First-principles data

Within DFT (r2SCAN), the Ge-B pair (Ge_{C}–B_{C}) in diamond (carbon) (q = +1, C3v) is found to have an average B–C bond length over 3 bonds to the defect B of 1.524 Å and a total magnetic moment (spin contribution) of 0 μ_B.
B on Si's site next to F on C's site in 4H-SiC (space group P63mc) (4H polytype, charge +2, Cs symmetry) was studied in HSE06 at r2SCAN's lattice, where its average B–C bond length over 3 bonds to the defect B equals 1.632 Å and its average F–Si bond length over 2 bonds to the defect F equals 1.935 Å.